benzotriazole adsorbed on amorphous Si2N2O with 1.7 NH2, 3.4 OH and 3.4 NH per nm², 0.85 intact molecules per nm²
functional: ωB97M-V//r²SCAN+rVV10
remark: not checked against measurements; one small patch, and a learned potential made the glass; the surface is metastable, as it has a lower form
adsorption energy E_ads (negative = exothermic): -1.13 eV

H2O adsorbate on a bare β-Si3N4(0001) slab, 0.67 intact molecules per nm²
functional: CCSD(T)-corrected RPA+rSE//r²SCAN+rVV10
remark: not checked against measurements; the search probably missed a loosely bound state; the surface is metastable, as it has a lower form; at best metastable, as a reacted form is lower in r2SCAN+rVV10
adsorption energy E_ads (negative = exothermic): 1.25 eV

BCl3 adsorbed on fluorinated monoclinic HfO2(-111), with 18.3 F per nm², coverage 0.76 per nm², intact
functional: RPBE-D3//r²SCAN+rVV10
remark: not checked against measurements; the surface is metastable, as it has a lower form
adsorption energy E_ads (negative = exothermic): -0.29 eV

ethyl mercaptan (C2H5SH) on a bare (100)-oriented MgO substrate, 0.71 intact molecules per nm²
functional: RPBE-D3//r²SCAN+rVV10
remark: not checked against measurements
adsorption energy E_ads (negative = exothermic): -0.64 eV

MoOI2 adsorbed on Si-terminated hexagonal MoSi2(10-11)
functional: rev-vdW-DF2
remark: this method missed its lab check
E_ads (negative if bound): -4.71 eV
reaction energy to form it from solid molybdenum and gaseous HI, H2O and H2: -3.76 eV

AlH3(N(CH3)3) adsorbed on Al-terminated RuAl(100) precovered with 1.9 tmm per nm², 1.07 nm² cell, tmm: trimethylenemethane
functional: rev-vdW-DF2
remark: this method missed its lab check on clean surfaces
E_ads (negative if bound): -2.14 eV
coverage-induced change in adsorption energy from the clean surface (positive if weaker): -0.03 eV

O2 adsorbed on hydroxylated β-Ga2O3(010), with 5.8 terminal OH and 5.8 bridging OH per nm², coverage 0.73 per nm², intact
functional: RPBE-D3//r²SCAN+rVV10
remark: not checked against measurements
adsorption energy E_ads (negative = exothermic): -0.11 eV

NH3* on rutile TiO2(110) chlorinated with 2.6 on-top and 2.6 bridging Cl per nm², 0.87 intact molecules per nm²
functional: RPA@PBEsol//r²SCAN+rVV10
remark: not checked against measurements; depends on the slab's thickness
adsorption energy E_ads (negative = exothermic): -1.46 eV

Zr(NMe2)4 adsorbed on α-cristobalite SiO2(101) with 4.9 single silanols per nm², 0.61 intact molecules per nm²
functional: HSE06-D3//r²SCAN+rVV10
remark: the same calculation in r2SCAN+rVV10 missed its lab check; at best metastable, as a reacted form is lower in r2SCAN+rVV10
adsorption energy E_ads (negative = exothermic): -1.22 eV

HCl adsorbed on silicon (100)-(2×1) terminated with one F per dimer atom, 0.85 intact molecules per nm²
functional: rev-vdW-DF2//r²SCAN+rVV10
remark: not checked against measurements
adsorption energy E_ads (negative = exothermic): -0.19 eV

CH3CH(CH3)OH adsorbed on Rh(111) precovered with 9.9 CO per nm², 1.01 nm² cell
functional: r²SCAN+rVV10//rev-vdW-DF2
remark: the same calculation in rev-vdW-DF2 missed its lab check on clean surfaces; the slab's lower magnetic state isn't used
E_ads (negative if bound): -1.04 eV
coverage-induced change in adsorption energy from the clean surface (positive if weaker): -0.01 eV

N2/Cu(111), clean surface, 1.14 intact molecules per nm²
functional: r²SCAN+rVV10
remark: this method missed its lab check
adsorption energy E_ads (negative = exothermic): -0.12 eV

SiF4 on Ta-ended bare θ-TaN(0001), 1.12 intact molecules per nm²
functional: vdW-DF2
remark: the same calculation in r2SCAN+rVV10 missed its lab check; the surface is metastable, as it has a lower form; at best metastable, as a reacted form is lower in r2SCAN+rVV10
adsorption energy E_ads (negative = exothermic): -0.56 eV

pyridine adsorbed on hydroxylated wurtzite ZnO(10-10), with 3.0 terminal OH, 3.0 bridging OH and 3.0 H2O per nm², 0.75 intact molecules per nm²
functional: rev-vdW-DF2//r²SCAN+rVV10
remark: not checked against measurements
adsorption energy E_ads (negative = exothermic): -0.57 eV

MoF6 adsorbed on OH-terminated 4H-SiC(0001), with one OH on each top Si atom, 1.02 intact molecules per nm²
functional: rev-vdW-DF2//r²SCAN+rVV10
remark: not checked against measurements; the gap nearly closes, so it's sensitive to the cell and method; an idealized termination
adsorption energy E_ads (negative = exothermic): -0.25 eV

SiMe3(NMe2) adsorbed on bare Cu2O(111), 0.81 intact molecules per nm²
functional: rev-vdW-DF2//r²SCAN+rVV10
remark: not checked against measurements; the surface is metastable, as it has a lower form
adsorption energy E_ads (negative = exothermic): -1.58 eV

SiMe3Cl adsorbed on Si0.5Ge0.5(100)-(2×1), with one H on each dimer atom, 0.82 intact molecules per nm²
functional: r²SCAN+rVV10 in VASP
remark: not checked against measurements; one random arrangement of the alloy
adsorption energy E_ads (negative = exothermic): -0.34 eV

HCl adsorbed on fluorinated α-Al2O3(0001) with 5.1 terminal F and 5.1 bridging F per nm², 0.73 intact molecules per nm²
functional: rev-vdW-DF2//r²SCAN+rVV10
remark: not checked against measurements
adsorption energy E_ads (negative = exothermic): -0.34 eV

CO on the (110) surface of molybdenum precovered with 10.7 nitrogen atoms per nm², surface cell area 1.12 nm²
functional: RPBE//rev-vdW-DF2
remark: the same calculation in rev-vdW-DF2 missed its lab check on clean surfaces; the layer has a lower arrangement that the search missed
E_ads (negative if bound): -0.49 eV
coverage-induced change in adsorption energy from the clean surface (positive if weaker): 0.96 eV

Ru(EtCp)(dmpd) adsorbed on Ru(0001) precovered with 10.1 H per nm², 1.59 nm² cell, dmpd: 2,4-dimethylpentadienyl
functional: optB88-vdW//rev-vdW-DF2
remark: the same calculation in rev-vdW-DF2 missed its lab check on clean surfaces; the search may have missed a lower arrangement of the layer
E_ads (negative if bound): -1.44 eV
coverage-induced change in adsorption energy from the clean surface (positive if weaker): 0.06 eV

BuSH adsorbed on Co(0001), with a full layer of H in fcc hollows, coverage 1.19 per nm², intact
functional: rev-vdW-DF2
remark: not checked against measurements
adsorption energy E_ads (negative = exothermic): -0.53 eV

atomic chlorine adsorbed on the GaN(10-10) surface with one OH on each topmost Ga atom and one H on each topmost N atom, 1.01 adsorbates per nm²
functional: r²SCAN+rVV10
remark: not checked against measurements
adsorption energy E_ads (negative = exothermic): -0.96 eV
adsorption energy E_ads, with ½ E(Cl2) as the adsorbate reference: 0.35 eV

AlCpCl2 adsorbed on Al/Rh-terminated RhAl(110)
functional: r²SCAN+rVV10//rev-vdW-DF2
remark: the same calculation in rev-vdW-DF2 missed its lab check
E_ads (negative if bound): -2.99 eV
reaction energy to form it from solid aluminum and gaseous CH4, HCl and H2: 1.23 eV

O2(ads) on the mixed Ni–Si termination of NiSi(010) (unit cell edges b < a < c)
functional: optB88-vdW//rev-vdW-DF2
remark: the same calculation in rev-vdW-DF2 missed its lab check; some starts fell apart, so it may be short-lived
E_ads (negative if bound): -3.37 eV
energy of formation from H2O(g) and H2(g): 1.40 eV

MeSH adsorbed on Ir(111), with a quarter layer of O in fcc hollows (2×2), coverage 0.98 per nm², intact
functional: rev-vdW-DF2
remark: not checked against measurements
adsorption energy E_ads (negative = exothermic): -1.60 eV

HCl/TiSi(210) (Si termination, lattice parameters b < c < a)
functional: optB88-vdW//rev-vdW-DF2
remark: the same calculation in rev-vdW-DF2 missed its lab check
E_ads (negative if bound): -0.49 eV

Ni(CO)4 adsorbed on Al/Ni-terminated NiAl(110) precovered with 4.3 C2H5 per nm², 0.94 nm² cell
functional: optB88-vdW//rev-vdW-DF2
remark: the same calculation in rev-vdW-DF2 missed its lab check on clean surfaces
E_ads (negative if bound): -0.31 eV

GaMe3 adsorbed on Ge(100)-(2×1), with one OH and one H on each dimer, and every OH on the same side of the row, 0.78 intact molecules per nm²
functional: r²SCAN+rVV10
remark: not checked against measurements; at best metastable, as a reacted form is lower in r2SCAN+rVV10
adsorption energy E_ads (negative = exothermic): -1.07 eV

adsorbed Si2H6 on Si-terminated NbSi2(10-12)
functional: RPBE//rev-vdW-DF2
remark: the same calculation in rev-vdW-DF2 missed its lab check; some starts fell apart, so it may be short-lived
E_ads (negative if bound): -0.14 eV
energy of formation from SiH4(g) and H2(g): -0.02 eV

CpH adsorbed on Ni-terminated δ-Ni2Si(100) (axes b < a < c)
functional: rev-vdW-DF2
remark: this method missed its lab check
E_ads (negative if bound): -2.15 eV
energy of formation from CH4(g) and H2(g): 3.85 eV

EtCOOH adsorbed on bare CoSi2(111), ending in a Si-Co-Si trilayer, 0.91 intact molecules per nm²
functional: vdW-DF2
remark: not checked against measurements; at best metastable, as a reacted form is lower in r2SCAN+rVV10
adsorption energy E_ads (negative = exothermic): -0.40 eV

PF3 adsorbed on Si-terminated MnP-type RhSi(011) (axes b < a < c)
functional: optB88-vdW//rev-vdW-DF2
remark: the same calculation in rev-vdW-DF2 missed its lab check
E_ads (negative if bound): -1.17 eV
E_form (ref. HF(g), PH3(g), H2(g)): -2.72 eV